{"compound": "Hf2Nb4B3C2", "space_group": "C2, #5", "method": "DFT (LDA)", "remark": "doubtful: it includes the strain energy of another functional's geometry", "E_mix (ref. Hf2Nb4C5 and Hf2Nb4B5, both C2) [meV/atom]": -6.768}